Simulation summary

[r²SCAN] Ti2Pd2In (P4/mbm): bulk modulus = 146 GPa
[r²SCAN] SnZnCdSb2Te (P3m1), temperature: 300, doping: 20: conductivity mass with 10²⁰ electrons per cm³ at 300 K = 0.23 mₑ, complexity factor with 10²⁰ electrons per cm³ at 300 K = 4.4, conductivity mass with 10²⁰ holes per cm³ at 300 K = 0.50 mₑ, complexity factor with 10²⁰ holes per cm³ at 300 K = 2.0, two-signed Seebeck coefficient at 300 K = -31 μV/K